Calculations on LiLa2Ge4Si2 [Cmmm] with r2SCAN yield a density of states at the Fermi level of 0.27 per eV per atom.

Calculations on Zr3Pd4Sb4 [No. 6] with r2SCAN yield a density of states at the Fermi level of 0.19 per eV per atom.

Calculations on Zr2NiAs2 [No. 194] with r2SCAN yield a density of states at the Fermi level of 0.16 per eV per atom.

With r2SCAN, we obtain for Nd3Rh4Ge13 [No. 223] a density of states at the Fermi level of 0.28 per eV per atom.

With r2SCAN, we obtain for V5RhPt4 [No. 123] a density of states at the Fermi level of 0.63 per eV per atom.

With r2SCAN, we obtain for Y3Ni8Pd [R3m] a density of states at the Fermi level of 0.83 per eV per atom.

With r2SCAN, we obtain for HfCuSi [No. 62] a density of states at the Fermi level of 0.39 per eV per atom.

Calculations on CaPd2As2 [P4/mmm] with r2SCAN yield a density of states at the Fermi level of 0.30 per eV per atom.

With r2SCAN, we obtain for Li2CaMg10 [No. 69] a density of states at the Fermi level of 0.58 per eV per atom.

With r2SCAN, we obtain for Sc3Co6Si2 [Im-3m] a density of states at the Fermi level of 0.57 per eV per atom.

Calculations on V4WCr3 [Pmmm] with r2SCAN yield a density of states at the Fermi level of 0.89 per eV per atom.

With r2SCAN, we obtain for Ca2Y3Pt4 [No. 14] a density of states at the Fermi level of 0.53 per eV per atom.

Calculations on TiNiCu [I4mm] with r2SCAN yield a density of states at the Fermi level of 0.43 per eV per atom.

With r2SCAN, we obtain for Zr2Mn3Ge [No. 194] a density of states at the Fermi level of 0.55 per eV per atom.

Calculations on CeZnAsO [No. 129] with r2SCAN yield a density of states at the Fermi level of 0.066 per eV per atom.

Calculations on Ba2Mg6PdZn [No. 225] with r2SCAN yield a density of states at the Fermi level of 0.33 per eV per atom.

With r2SCAN, we obtain for TaNiP2 [No. 62] a density of states at the Fermi level of 0.26 per eV per atom.

Calculations on La2IrIn [No. 63] with r2SCAN yield a density of states at the Fermi level of 0.60 per eV per atom.

Calculations on GdMo4C4 [No. 87] with r2SCAN yield a density of states at the Fermi level of 0.51 per eV per atom.

With r2SCAN, we obtain for Ba2SrIn [No. 99] a density of states at the Fermi level of 0.37 per eV per atom.

With r2SCAN, we obtain for Co2Sb3Te [No. 6] a density of states at the Fermi level of 0.24 per eV per atom.

Calculations on Tl2CaPaS4 [P2/m] with r2SCAN+rVV10 yield a density of states at the Fermi level of 0.23 per eV per atom.

Calculations on RuCl2F5 [No. 2] with r2SCAN+rVV10 yield a density of states at the Fermi level of 0.32 per eV per atom.

Calculations on IrAuIn3 [No. 3] with r2SCAN yield a density of states at the Fermi level of 0.33 per eV per atom.